Computed values

Q: What does r2SCAN+rVV10 give for C10H15CuN3O4 (space group P-1)?
A: The average volume of nitrogen atoms by Bader partitioning is 14.5 Å3, the average volume of hydrogen atoms by Bader partitioning is 6.2 Å3, the average volume of copper atoms by Bader partitioning is 9.4 Å3, the average volume of carbon atoms by Bader partitioning is 8.7 Å3 and the average volume of oxygen atoms by Bader partitioning is 15.4 Å3.

Task: estimate the r2SCAN+rVV10 result for C14H17ClO3S (space group P21, no. 4).
Answer: average volume of carbon atoms by Bader partitioning 9.3 Å3, average volume of hydrogen atoms by Bader partitioning 6.2 Å3, average volume of oxygen atoms by Bader partitioning 15.6 Å3, average volume of sulfur atoms by Bader partitioning 25.1 Å3 and average volume of chlorine atoms by Bader partitioning 29.4 Å3

Q: What does r2SCAN+U give for the barium lanthanum cobalt oxide BaLa2Co3O9 (space group P-1, no. 2)?
A: The average volume of barium atoms by Bader partitioning is 19.9 Å3, the average volume of lanthanum atoms by Bader partitioning is 17.4 Å3, the average volume of cobalt atoms by Bader partitioning is 7.3 Å3 and the average volume of oxygen atoms by Bader partitioning is 11.5 Å3.

Task: estimate the r2SCAN+U result for the strontium chromium oxide Sr3Cr2O8 (space group P1, no. 1).
Answer: average volume of strontium atoms by Bader partitioning 16.4 Å3, average volume of chromium atoms by Bader partitioning 7.4 Å3 and average volume of oxygen atoms by Bader partitioning 14.5 Å3

Q: What does DFT (r2SCAN) give for the silver platinum oxide Ag2Pt3O8 (space group C2/m, no. 12)?
A: The average volume of silver atoms by Bader partitioning is 18.3 Å3, the average volume of platinum atoms by Bader partitioning is 12.8 Å3 and the average volume of oxygen atoms by Bader partitioning is 11.8 Å3.

Task: estimate the DFT (r2SCAN) result for the Fe-Ir-In compound FeIr5In4 (space group P4/mmm, no. 123).
Answer: average volume of iron atoms by Bader partitioning 9.4 Å3, average volume of iridium atoms by Bader partitioning 19.4 Å3 and average volume of indium atoms by Bader partitioning 13.8 Å3

Task: estimate the DFT (r2SCAN) result for the lithium beryllium chloride Li2BeCl4 (space group I-42m, no. 121).
Answer: average volume of lithium atoms by Bader partitioning 3.7 Å3, average volume of beryllium atoms by Bader partitioning 1.8 Å3 and average volume of chlorine atoms by Bader partitioning 35.1 Å3

Q: What does DFT (r2SCAN) give for the Hf-Fe-Rh compound HfFe4Rh (space group F-43m, no. 216)?
A: The average volume of hafnium atoms by Bader partitioning is 13.0 Å3, the average volume of iron atoms by Bader partitioning is 12.4 Å3 and the average volume of rhodium atoms by Bader partitioning is 18.6 Å3.